Compound  Space group  Case  Method  Remark  Result
monoclinic CoGe  -  Ar interstitial  r2SCAN  -  binding energy of one added Ar atom -6.97 eV; change of the cell's net moment with one Ar atom added 0.00 μB
CuGe64  R-3m  Ar interstitial  r2SCAN  -  binding energy of one added Ar atom -4.70 eV; volume that one added Ar atom takes up 29.4 Å³; change of the cell's net moment with one Ar atom added 0.00 μB
CdZn3Te4  P-43m  Ar interstitial  r2SCAN+rVV10  -  binding energy of one added Ar atom -2.41 eV; volume that one added Ar atom takes up 27.4 Å³; change of the cell's net moment with one Ar atom added 0.00 μB
Ni5Ge2  P63cm  Ar interstitial  r2SCAN  with one Ni atom pushed out of its site, with the framework broken  binding energy of one added Ar atom -6.62 eV
CoAl4  Cmmm  interstitial Ar  r2SCAN  with the framework broken  binding energy of one added Ar atom -5.53 eV
Ti2Ge3Si  C2221  Ar interstitial  r2SCAN  with one Ge atom pushed out of its site, with the framework broken  binding energy of one added Ar atom -8.47 eV
YGe64  P-43m  Ar interstitial  r2SCAN  with the framework broken  binding energy of one added Ar atom -3.46 eV
NiZnSb  F-43m  interstitial Ar  r2SCAN  -  binding energy of one added Ar atom -6.99 eV; volume that one added Ar atom takes up 30.2 Å³; change of the cell's net moment with one Ar atom added 0.00 μB